{"compound": "Fe2Ni2Al", "space_group": "R-3m, #166", "method": "GGA-PBEsol", "remark": "without LO-TO splitting", "highest zone-center phonon frequency [cm⁻¹]": 353}